an O vacancy with added H near the interface of SiO2 on the polar faces of 4H-SiC (model 3), 0.8 Å into the amorphous SiO2 from interface 1, the Si face, (0001), of 4H-SiC against SiO2 by DFT-HSE06 (remark: one site in one model; its depth differs with its charge) => net spin moment (charge state -1) 0.00 μB, length of the H atom's shortest bond, to Si (charge state -1) 1.469 Å, intrinsic atomic orbital (IAO) charge of the H atom (charge state -1) -0.20 e